Simulation summary

formula & method & remark & result \\
\hline
Cccm SrGa$_2$Te$_4$(010)/P6$_3$/mmc tungsten diselenide (0001) & r2SCAN+rVV10 & - & ideal work of separation (W$_{sep}$) 0.308 J/m²; shortest film–substrate distance 3.36 angstrom; interface dipole Δ -0.104 eV \\
P6/mmm SrAg5(10-10) on C2/m Al2O3(100) & r2SCAN+rVV10 & this method failed a lab check: work of separation & ideal work of separation (W$_{sep}$) 0.733 J/m² \\
F$\bar{4}$3m ScNiBi(110)/Fm$\bar{3}$m germanium telluride (100) & r2SCAN+rVV10 & - & ideal work of separation (W$_{sep}$) 1.30 J/m²; shortest film–substrate distance 2.26 angstrom; interface dipole Δ -0.556 eV \\
Cmcm nickel monoboride (110)/Pnma yttrium scandate (001) & r2SCAN+rVV10 & - & shortest film–substrate distance 1.88 angstrom; interface dipole Δ 0.0462 eV \\